crystal; system; functional; remark; total energy minus that of the AbBcBbA BaAcAaB stacking [meV per unit cell]; interlayer distance between facing atomic planes [Å]
bilayer of WSiGeN4 (N-Ge-N-W-N-Si-N from the bottom) on WSiGeN4 (N-Si-N-W-N-Ge-N from the bottom) with its upper layer shifted 5/12 of the cell's long diagonal from AbBcBbA AcCbCcA stacking; sites lettered from the bottom, anions in capitals, AbBcBbA BaAcAaB is at 1/3; r2SCAN+rVV10; not checked against measurements; 14.74; 2.850